Calculated properties

Calculations on the (110) face of Ni$_{7}$Fe$_{3}$ (space group C2/m, #12) (13.4 Å film) with GGA-PBEsol yield a net magnetic moment μ of 1.28 μB per atom.

With HISS, we obtain for Co4Pt3Mn2 (space group C2/m) a net magnetic moment μ of 1.86 μB per atom.

Calculations on Al$_{6}$Ni$_{2}$Co$_{3}$Rh (space group C2/m, #12) with r²SCAN yield a net magnetic moment μ of 0.21 μB per atom.

With HSE03, we obtain for RuSmGe (space group P4/nmm, #129) a net magnetic moment μ of 2.00 μB per atom.